the RPA on the bulk modulus (on r²SCAN's orbitals) gives ordered Hf0.8Ti0.2N (R-3m) a bulk modulus by the RPA of 276 GPa.